Calculated properties

- ScB2C2 (Pbam): r2SCAN meta-GGA ΔEf -0.5 eV/atom
- Y2LaCsF10 (No. 139): HSE06 hybrid DFT theoretical Eg^dir 9.30 eV